r2SCAN predicts that Sc7SnO12 [C2] (far pair) has a calculated energy of the lowest unoccupied state relative to the highest occupied state of 1.971 eV.

r²SCAN+SOC gives the (100) facet of Si4CGe3 [I-42m, no. 121] (slab thickness = 13.1 Å) an EA of 4.8 eV.

HSE06 gives a neutral missing La atom in La2AsSb [P6_3/mmc, no. 194] (32-atom host supercell, chemical potentials taken from the elemental phases) (remark: doubtful: it includes the strain energy of another functional's geometry) an energy of formation of 6.3 eV.

PBEsol gives Sc2VC2 [C2/c, no. 15] a θD^el of 695.2 K.

rVV10 predicts that NiCuAl4 [P-3m1] has a DOS within ~0.4 eV of EF of 0.394 states/eV per atom.

PBEsol predicts that the (100) facet of Pd8SnAs2 [P-1, no. 2] (slab thickness = 13.4 Å) has a DOS within ~0.2 eV of EF of 0.429 states/eV per atom.

r2SCAN predicts that La2Ir3Hg [R-3m, no. 166] has a volume per atom of 20 Å3/atom.

HSE06 gives a neutral missing Sr atom in KSrBr3 [R-3, no. 148] (30-atom host supercell, chemical potentials taken from the elemental phases) an energy of formation of 8.0 eV.

PBEsol predicts that Si substituting for Ga in InGeGaTe3 [P3m1] (1 in 4) (remark: doubtful) has a substitution energy of 0.7 eV.

SCAN+rVV10 predicts that the (100) facet of SrPtAl2Si [I4mm, no. 107] (slab thickness = 10.5 Å) (remark: doubtful) has a DOS within ~0.2 eV of EF of 0.370 states/eV per atom.

r²SCAN+D3(BJ)-ATM gives the (010) surface of CuI2Br [P21/m] (11.9 Å film) (remark: doubtful: a missing or small moment may come from starting with too little spin, or none) a work function Φ of 6.6 eV.

r2SCAN predicts that a B dopant on a Be site in BeHgS2 [P-4m2, no. 115] (sublattice concentration 1/8) has a length of lattice vector a of 3.652 angstrom, a cell parameter along the c axis of 5.822 angstrom, a mean distance between the dopant and its 4 nearest neighbours of 1.970 angstrom and a volumetric strain based on volume per atom of -0.381 %.

r2SCAN gives Rb2SbSnH [P2_1/m, no. 11] an enthalpy of formation of -0.4 eV atom⁻¹.

HISS+SOC predicts that the (11-20) facet of PbGeTeO6 [P312, no. 149] (slab thickness = 5.1 Å) has a calculated minimum direct band gap of 5.269 eV.

SevenNet-l3i5 (machine-learned potential) predicts that the (11-20) facet of HgZn4S3Te2 [R3m, no. 160] (slab thickness = 6.1 Å) has an E_surf of 0.2 J m-2.

HSE06 predicts that BaTiBi3 [P6_3/mmc, no. 194] has a DOS within ~0.2 eV of EF of 0.425 states/eV per atom.